[DFT (PBEsol)] ordered Ge0.5Si0.5O2 (space group Cmmm, No. 65), neutral Ge on the Si site, simulation box of 48 atoms: computed widest gap near the Fermi level = 2.980 eV, computed gap between filled and empty levels = 2.980 eV
[DFT (LDA)] ordered In0.5Al0.5N (space group R3m, No. 160), substitutional C impurity at the N site (next to 1 Al and 3 In), 1/14 substitution (remark: doubtful: the moment doesn't fit the electron count, so bands are partly filled on this k-mesh): computed widest gap near the Fermi level = 0.568 eV, computed gap between filled and empty levels = 0.000 eV [lab value: In0.5Al0.5N (alloy, wurtzite, P63mc): optical gap 2.56 eV (film, sputtered on sapphire, degenerate n-type 10^20-10^21 cm-3, Burstein-Moss shifted)]
[PBE0] ordered AlP0.2As0.6Sb0.2 (space group R3m, No. 160), neutral Sb on the P site, simulation box of 40 atoms: computed widest gap near the Fermi level = 1.549 eV, computed gap between filled and empty levels = 1.549 eV
[PBE+D3(BJ)] ordered MgS0.5Se0.5 (space group P3m1, No. 156): computed widest gap near the Fermi level = 2.588 eV, computed gap between filled and empty levels = 2.588 eV